Calculated properties

crystal  system  method  remark  result
the reaction Ru(C2H5)Cp(CO)2* → Ru(C2H5)Cp(CO)* + CO* on Ru(10-15) precovered with 11.8 H per nm²  1.69 nm² cell  r2SCAN+rVV10//rev-vdW-DF2  the same calculation in rev-vdW-DF2 missed its lab check on clean surfaces' barriers; the saddle has no imaginary mode on a rigid slab  activation energy (Ea) relative to the adsorbed reactant state 0.18 eV; Ea,app (from the gas-phase reactant) -2.41 eV
reaction Ru(dmbd)(CO)3* → Ru(CH3C(CH2)C(CH2)CH2)(CO)3* + H* on Al-terminated RuAl(100) precovered with 22.3 Ru per nm²  1.61 nm² cell, dmbd: 2,3-dimethylbutadiene  r2SCAN+rVV10//rev-vdW-DF2  the same calculation in rev-vdW-DF2 missed its lab check on clean surfaces' barriers; may include the slab's own magnetism; an adsorbed state may be short-lived; it may split as it lands; the search may have missed a lower arrangement of the layer  activation energy (Ea) relative to the adsorbed reactant state 0.31 eV
splitting of surface-bound CH3N(CH3)CH2C(CH3)O into surface-bound CH3N(CH3)CH2C(CH2)O and one hydrogen adatom on the nickel/silicon-terminated (010) face of NiSi (b the shortest axis, c the longest)  -  r2SCAN+rVV10//rev-vdW-DF2  the same calculation in rev-vdW-DF2 missed its lab check  activation energy (Ea) relative to the adsorbed reactant state 1.36 eV; Ea,app (from the gas-phase reactant) -2.03 eV
reaction Ti(N(CH3)2)3(Cp)* → Ti(CH3NCH2)(N(CH3)2)2(Cp)* + H* on Si-terminated C49-TiSi2(021) (axes a < c < b)  -  rev-vdW-DF2  this method missed its lab check  activation energy (Ea) relative to the adsorbed reactant state 0.89 eV; Ea,app (from the gas-phase reactant) -0.34 eV
MoCl5* → MoCl4* + Cl* on Mo(321) already carrying 5.4 × 10¹⁴ Al adatoms/cm²  surface cell area 1.11 nm²  r2SCAN+rVV10//rev-vdW-DF2  the same calculation in rev-vdW-DF2 missed its lab check on clean surfaces' barriers; it may split as it lands; the top lies below the separated reactants or products  activation energy (Ea) relative to the adsorbed reactant state -0.08 eV
the reaction Cu(P(CH3)3)(acac)* → Cu(acac)* + P(CH3)3* on Al-terminated θ-CuAl2(001) precovered with 1.6 acac per nm²  1.83 nm² cell, acac: acetylacetonate  r2SCAN+rVV10//rev-vdW-DF2  the same calculation in rev-vdW-DF2 missed its lab check on clean surfaces' barriers; the surface itself rearranges; an adsorbed state may be short-lived; it may split as it lands; the saddle has no imaginary mode on a rigid slab  activation energy (Ea) relative to the adsorbed reactant state 0.83 eV
HCl* dissociation to Cl* + H* on Pt-precovered (7.6 nm⁻²) Si-terminated PtSi(011) (axes b < a < c)  surface cell area 1.58 nm²  rev-vdW-DF2  this method missed its lab check on clean surfaces' barriers; an adsorbed state may be short-lived; the layer has a lower arrangement that the search missed; the saddle has no imaginary mode on a rigid slab  activation energy (Ea) relative to the adsorbed reactant state 0.05 eV
H transfer from adsorbed SiH2OH to the Mo/Si-terminated tetragonal MoSi2(110) surface to give SiHOH* and H*  -  rev-vdW-DF2  this method missed its lab check  activation energy (Ea) relative to the adsorbed reactant state 0.78 eV
reaction Ni(iPr-amd)* → Ni* + iPr-amd* on Al-terminated Ni2Al3(10-11)  iPr-amd: N,N'-diisopropylacetamidinate  optB88-vdW//rev-vdW-DF2  the same calculation in rev-vdW-DF2 missed its lab check  activation energy (Ea) relative to the adsorbed reactant state 1.01 eV
reaction Rh(EtCp)(cod)* → Rh(cyclo[C(CHCH3)CHCHCHCH])(cod)* + H* on Rh(111) precovered with 10.2 H per nm²  1.57 nm² cell, cod: 1,5-cyclooctadiene  optB88-vdW//rev-vdW-DF2  the same calculation in rev-vdW-DF2 missed its lab check on clean surfaces' barriers  activation energy (Ea) relative to the adsorbed reactant state 0.56 eV; ΔETS relative to the clean surface (gas-phase reference for both) 0.21 eV
the reaction Si3H8* → SiH3SiH2SiH2* + H* on Si-terminated Mo3Si(110) precovered with 14.8 F per nm²  1.35 nm² cell  r2SCAN+rVV10//rev-vdW-DF2  the same calculation in rev-vdW-DF2 missed its lab check on clean surfaces' barriers; the surface itself rearranges; the layer rearranges into a lower form than its reference; it may split as it lands; the layer has a lower arrangement that the search missed; counts from the reactant's rearranged layer; the top may be too high, as its layer is in a higher form than the reactant's; may include a further rebuilding of the surface  activation energy (Ea) relative to the adsorbed reactant state 0.41 eV
reaction Cu(CF3C(O)CC(CF3)O)(vtms)* → Cu(vtms)* + CF3C(O)CC(CF3)O* on Al/Cu-terminated η2-CuAl(001) (axes b < c < a)  vtms: vinyltrimethylsilane, SiC5H12  optB88-vdW//rev-vdW-DF2  the same calculation in rev-vdW-DF2 missed its lab check  activation energy (Ea) relative to the adsorbed reactant state 0.12 eV